Simulation summary

compound	space group	system	functional	D(E) averaged from about 0.4 eV below to about 0.4 eV above EF [states/eV per atom]
Hf4Nb2TiC7	Imm2	Vac_C^{0} (site 6 of 7), 28 atoms per supercell	HSE06	0.194